DFT results

Rb2PdAgF6 (space group No. 139) | PBEsol | DOS within ~0.4 eV of EF: 0.279 states/eV per atom
Ga5AlP4As2 (space group No. 6), Ga-site Pb (Pb_Ga) (site 3 of 5), 20% Pb | r2SCAN | cell length a: 6.866 Å | lattice constant b: 3.983 Å | c-axis lattice parameter: 9.945 Å | average distance from the dopant site to its 4 nearest neighbors: 2.698 Å | ΔV_atom/V_atom: 7.415 %
ScTaFe4 (space group No. 216), neutral Ta antisite on the Sc site (Ta_Sc), 24-atom cell | PBEsol+DMFT | largest paramagnetic-state d-shell local moment at long times: 0.941 μ_B | maximum equal-time d-shell moment: 2.033 μ_B
Ti6In2N (space group No. 164) | PBEsol | volume: 15.8 A^3/atom
D0c Pt3Al, Al-site Si (Si_Al), 1 in 8 | rMS-RPBEl | DOS within ~0.4 eV of EF: 0.480 states/eV per atom
IrRh4Al5 (space group No. 123), neutral Al vacancy (V_Al) (site 2 of 3), 40-atom cell | PBEsol | DOS within ~0.4 eV of EF: 0.210 states/eV per atom
SrMg2Ag2Sn2 (space group No. 166) | r2SCAN | cell length a: 4.734 Å | c-axis lattice parameter: 26.38 Å | ρ: 5.736 g/cm^3 | ⟨dNN⟩: 2.918 Å | closest atom–atom distance: 2.811 Å
Pd5Au4Ag2 (space group P-1), (010) surface, 9.6 Å film | HSEsol (remark: doubtful: it includes the strain energy of another functional's geometry) | surface energy per unit area: 1.52 J/m2